Calculated properties

ScHf3C2Se2 [P3m1]; r2SCAN; DOS at EF with SOC: 0.32 per eV per atom
Fe2Pt6B [Fm-3m]; r2SCAN; DOS at EF with SOC: 0.32 per eV per atom; E_coh (SOC): 5.37 eV atom⁻¹
ordered HgSe0.8S0.2 [R3m]; r²SCAN+rVV10; DOS at EF with SOC: 0.00 per eV per atom
NiRh6Ir2 [P-1]; r2SCAN; DOS at EF with SOC: 1.29 per eV per atom; E_coh (SOC): 5.40 eV atom⁻¹
TaV4Mo [F-43m]; r2SCAN; DOS at EF with SOC: 0.26 per eV per atom
ordered AuIn1.5Ga0.5 [P-4m2]; r2SCAN; DOS at EF with SOC: 0.31 per eV per atom
Sr2Pt4Ge3Sb [P-4m2]; r2SCAN; DOS at EF with SOC: 0.45 per eV per atom
MgFeIr6 [P4/mmm]; r2SCAN; DOS at EF with SOC: 0.86 per eV per atom; E_coh (SOC): 5.70 eV atom⁻¹
Sc2MgSnN [P4/mmm]; r2SCAN; DOS at EF with SOC: 0.41 per eV per atom
AgMnSnTe3 [P21/m]; r²SCAN+rVV10; DOS at EF with SOC: 0.28 per eV per atom
Ca4Au10In3 [Cmce]; r2SCAN; DOS at EF with SOC: 0.31 per eV per atom
PdAu2In3 [Cmmm]; r2SCAN; DOS at EF with SOC: 0.28 per eV per atom
HfTaGa6 [P4/mmm]; r2SCAN; DOS at EF with SOC: 0.15 per eV per atom
CaPd5Sb3 [Cmcm]; r2SCAN; DOS at EF with SOC: 0.40 per eV per atom
Ca2BiSb [R3m]; r²SCAN+rVV10; DOS at EF with SOC: 0.12 per eV per atom
TaMo [Cmmm]; r2SCAN; DOS at EF with SOC: 0.72 per eV per atom